With r2SCAN+rVV10, we obtain for Mg2Ni3P (space group R-3m) a G of 83 GPa and a Young's modulus E of 209 GPa. Calculations on Nd2W3O12 (space group Pbcn) with DFT (r2SCAN) yield a density of 4.35 g/cc and an energy relative to competing phases of 53 meV/atom. Measurements on Nd2W3O12 (C2/c) find a density of 7030 kg/m³. With DFT (r2SCAN), we obtain for Sr2Al2SiO7 (space group Cmm2) a heat of formation of -3.31 eV/atom. Measurements on Sr2Al2SiO7 (P-421m) find a formation enthalpy of -941.83 kcal/mol (298 K). With DFT (r2SCAN), we obtain for BaNiZn2 (space group Cmcm) a heat of formation of -0.21 eV/atom. Calculations on Na3BN2 (space group P2_1/c) with r2SCAN+rVV10 yield an elongation of the equilibrium crystal shape of 1.1, a particle flatness (Wulff model) of 1.096, a surface area fraction of the dominant form on the equilibrium crystal shape of 30 %, a Wulff-averaged surface energy of 0.69 J m-2, a formation energy at a particle size of 5 nm of -0.593 eV/atom and a sphericity of the equilibrium crystal shape of 0.93. With DFT (r2SCAN), we obtain for TaMo5 (space group C2/m) a bulk modulus B of 263 GPa. Calculations on a neutral N vacancy in Ca2LaGeN (space group P4/mmm) (N-rich) with DFT (r2SCAN) yield an energy of formation of 3.82 eV. Calculations on the (0001) surface of HfBr (space group R-3m) with r2SCAN+rVV10 yield a work function Φ of 3.00 eV. Calculations on AgGeAsSe (space group R3m) with r2SCAN+rVV10 yield a calculated band gap of 0.00 eV. Calculations on HfGeO4 (space group I41/a) with DFT (r2SCAN) yield a high-frequency dielectric constant ε∞ (r2SCAN) of 4.35. Calculations on AgNiPd2O6 (space group C2/m) with DFT (r2SCAN) yield a G of 27 GPa and a Young's modulus E of 72 GPa. Calculations on chalcopyrite BeSnAs2 with a fit to the RPA's screening (on r2SCAN's bands) yield an inverse range of the dielectric screening of 1.21 Å⁻¹. Calculations on the (110) surface of Li15Ge4 (space group I-43d) with RPBE yield a H adsorption energy (RPBE) of -0.45 eV, a *OH adsorption energy ΔE from RPBE of -2.03 eV and a RPBE adsorption energy of H relative to that of OH of 1.59 eV. Calculations on the (312) surface of Th2Hg (space group I4/mcm) with DFT (r2SCAN) yield a work function Φ of 3.43 eV. Calculations on the (0001) surface of ZnPbBiSb (space group R3m) with r2SCAN+rVV10 yield a surface energy per unit area of 0.41 J m-2. With DFT (r2SCAN), we obtain for ScHfGaGe3 (space group Amm2) a heat of formation of -0.54 eV/atom. With hybrid DFT (HSE06), we obtain for La2ReO5 (space group I4/m) a calculated band gap of 2.13 eV. With DFT (r2SCAN), we obtain for fcc Ti a density of 4.55 g/cc, an energy relative to competing phases of 92 meV/atom, an E_coh per atom of 4.60 eV/atom and a density of states at the Fermi level of 1.43 per eV per atom. In the lab, Ti (P63/mmc) shows a cohesive energy of 473 kJ/mol (298 K). In the lab, Ti (α, hexagonal close-packed, P63/mmc) shows a density of 4.51 g/cm³ (298 K). With DFT (r2SCAN), we obtain for GdV2O4 (space group I41/amd) a density of 6.71 g/cc, an energy relative to competing phases of 53 meV/atom, an E_coh per atom of 6.45 eV/atom and a density of states at the Fermi level of 0.10 per eV per atom. With DFT (r2SCAN), we obtain for LiNb8O10 (space group I4_1/amd) a density of 6.43 g/cc, an energy relative to competing phases of 99 meV/atom, an E_coh per atom of 6.58 eV/atom and a density of states at the Fermi level of 0.40 per eV per atom. With DFT (r2SCAN), we obtain for Pd3CuGa4 (space group R3) a calculated band gap of 0.00 eV. Calculations on Ta2VC2 (space group R-3m) with r2SCAN, for its lowest face yield a surface energy of 2.12 J m-2 and a Φ of 4.29 eV. Calculations on MnCoAl2 (space group P4/mmm) (double counting: fixed, kelvin: 600) with r2SCAN+DMFT at 600 K with a fixed double counting yield a magnetic-ion contribution to the states at the poorer edge of the DMFT gap (0 if there is no gap or a wide band sets it) of 0.00 %. Calculations on MnRuAs (space group P-62m) with DFT (r2SCAN) yield a largest local moment of 3.90 μ_B, a spin polarization ratio at the Fermi energy (absolute value) of 50 % and an energetic preference for ferromagnetism over the lowest-lying alternative ordering of 37 meV per magnetic atom.